Calculations on ScSbSe in P4/nmm with r2SCAN yield a C_abs/V of a small sphere in water (400–700 nm) of 20 μm²/μm³ and a C_abs/V of a small sphere in water (700–1350 nm) of 9.3 μm²/μm³. With r2SCAN, we obtain for CaYPd2In4 in Amm2 a C_abs/V of a small sphere in water (400–700 nm) of 18 μm²/μm³ and a C_abs/V of a small sphere in water (700–1350 nm) of 6.1 μm²/μm³. With r2SCAN, we obtain for HfTaCo in Ima2 a C_abs/V of a small sphere in water (400–700 nm) of 13 μm²/μm³ and a C_abs/V of a small sphere in water (700–1350 nm) of 3.9 μm²/μm³. With r2SCAN, we obtain for Ti3Mn2Au in P4/mmm a C_abs/V of a small sphere in water (400–700 nm) of 16 μm²/μm³ and a C_abs/V of a small sphere in water (700–1350 nm) of 5.8 μm²/μm³. With r2SCAN, we obtain for YCoGa3Ge in I4mm a C_abs/V of a small sphere in water (400–700 nm) of 11 μm²/μm³ and a C_abs/V of a small sphere in water (700–1350 nm) of 4.7 μm²/μm³. Calculations on Ru2Si in Cm with r2SCAN yield a C_abs/V of a small sphere in water (400–700 nm) of 10 μm²/μm³ and a C_abs/V of a small sphere in water (700–1350 nm) of 3.7 μm²/μm³. With r2SCAN, we obtain for NaEuCoH6 in F-43m a C_abs/V of a small sphere in water (400–700 nm) of 2.4 μm²/μm³ and a C_abs/V of a small sphere in water (700–1350 nm) of 4.6 μm²/μm³. With r2SCAN, we obtain for NaAg2 in Fd-3m a C_abs/V of a small sphere in water (400–700 nm) of 43 μm²/μm³ and a C_abs/V of a small sphere in water (700–1350 nm) of 2.5 μm²/μm³. Calculations on Ca6Ni2Au in Immm with r2SCAN yield a C_abs/V of a small sphere in water (400–700 nm) of 34 μm²/μm³ and a C_abs/V of a small sphere in water (700–1350 nm) of 6.7 μm²/μm³. With r2SCAN, we obtain for Sc5Ag in P4/mmm a C_abs/V of a small sphere in water (400–700 nm) of 23 μm²/μm³ and a C_abs/V of a small sphere in water (700–1350 nm) of 6.8 μm²/μm³. Calculations on Ca2IrGa3 in R-3m with r2SCAN yield a C_abs/V of a small sphere in water (400–700 nm) of 23 μm²/μm³ and a C_abs/V of a small sphere in water (700–1350 nm) of 4.9 μm²/μm³. Calculations on AlTa3S6 in P63/mcm with r2SCAN yield a C_abs/V of a small sphere in water (400–700 nm) of 7.7 μm²/μm³ and a C_abs/V of a small sphere in water (700–1350 nm) of 0.93 μm²/μm³. Calculations on Y3MgRhIr2Zn2 in Amm2 with r2SCAN yield a C_abs/V of a small sphere in water (400–700 nm) of 14 μm²/μm³ and a C_abs/V of a small sphere in water (700–1350 nm) of 4.3 μm²/μm³. Calculations on Pt8Ga2Sn in C2/m with r2SCAN yield a C_abs/V of a small sphere in water (400–700 nm) of 17 μm²/μm³ and a C_abs/V of a small sphere in water (700–1350 nm) of 4.5 μm²/μm³. With r2SCAN, we obtain for Hf3N in P6322 a C_abs/V of a small sphere in water (400–700 nm) of 15 μm²/μm³ and a C_abs/V of a small sphere in water (700–1350 nm) of 5.3 μm²/μm³. With r2SCAN, we obtain for Sc3NiGe3 in C2/m a C_abs/V of a small sphere in water (400–700 nm) of 14 μm²/μm³ and a C_abs/V of a small sphere in water (700–1350 nm) of 7.1 μm²/μm³. Calculations on CaNi2In3 in Cmcm with r2SCAN yield a C_abs/V of a small sphere in water (400–700 nm) of 15 μm²/μm³ and a C_abs/V of a small sphere in water (700–1350 nm) of 6.2 μm²/μm³. Calculations on La3InAl2 in P-3m1 with r2SCAN yield a C_abs/V of a small sphere in water (400–700 nm) of 15 μm²/μm³ and a C_abs/V of a small sphere in water (700–1350 nm) of 3.3 μm²/μm³. Calculations on ScRuIn3 in Pm-3m with r2SCAN yield a C_abs/V of a small sphere in water (400–700 nm) of 13 μm²/μm³ and a C_abs/V of a small sphere in water (700–1350 nm) of 4.7 μm²/μm³. Calculations on HfIn3 in I4/mmm with r2SCAN yield a C_abs/V of a small sphere in water (400–700 nm) of 7.7 μm²/μm³ and a C_abs/V of a small sphere in water (700–1350 nm) of 3.4 μm²/μm³. With r2SCAN, we obtain for VMnRuGe in F-43m a C_abs/V of a small sphere in water (400–700 nm) of 6.6 μm²/μm³ and a C_abs/V of a small sphere in water (700–1350 nm) of 0.95 μm²/μm³. Calculations on LaPtCu4 in F-43m with r2SCAN yield a C_abs/V of a small sphere in water (400–700 nm) of 16 μm²/μm³ and a C_abs/V of a small sphere in water (700–1350 nm) of 6.7 μm²/μm³. Calculations on YbNi2B2C (ytterbium nickel borocarbide) in I4/mmm with r2SCAN yield a C_abs/V of a small sphere in water (400–700 nm) of 18 μm²/μm³ and a C_abs/V of a small sphere in water (700–1350 nm) of 5.4 μm²/μm³. With r2SCAN, we obtain for Ca3MgZn3 in P21/m a C_abs/V of a small sphere in water (400–700 nm) of 42 μm²/μm³ and a C_abs/V of a small sphere in water (700–1350 nm) of 4.5 μm²/μm³. With r2SCAN, we obtain for La3ScP5 in P63/mcm a C_abs/V of a small sphere in water (400–700 nm) of 12 μm²/μm³ and a C_abs/V of a small sphere in water (700–1350 nm) of 8.0 μm²/μm³. With r2SCAN, we obtain for Ta4MnCo in I422 a C_abs/V of a small sphere in water (400–700 nm) of 12 μm²/μm³ and a C_abs/V of a small sphere in water (700–1350 nm) of 3.6 μm²/μm³. With r2SCAN, we obtain for La6AuIn in I4/mmm a C_abs/V of a small sphere in water (400–700 nm) of 17 μm²/μm³ and a C_abs/V of a small sphere in water (700–1350 nm) of 3.3 μm²/μm³. With r2SCAN, we obtain for Sn4P3 in R-3m a C_abs/V of a small sphere in water (400–700 nm) of 7.4 μm²/μm³ and a C_abs/V of a small sphere in water (700–1350 nm) of 2.2 μm²/μm³. With r2SCAN, we obtain for Ti5VPd4 in P4/mmm a C_abs/V of a small sphere in water (400–700 nm) of 16 μm²/μm³ and a C_abs/V of a small sphere in water (700–1350 nm) of 4.8 μm²/μm³. Calculations on LaB2C in R-3m with r2SCAN yield a C_abs/V of a small sphere in water (400–700 nm) of 16 μm²/μm³ and a C_abs/V of a small sphere in water (700–1350 nm) of 8.3 μm²/μm³. With r2SCAN, we obtain for La2IrAl8 in P4/mmm a C_abs/V of a small sphere in water (400–700 nm) of 14 μm²/μm³ and a C_abs/V of a small sphere in water (700–1350 nm) of 4.4 μm²/μm³. With r2SCAN, we obtain for Ag5Ga2Al4 in C2/m a C_abs/V of a small sphere in water (400–700 nm) of 10 μm²/μm³ and a C_abs/V of a small sphere in water (700–1350 nm) of 2.4 μm²/μm³.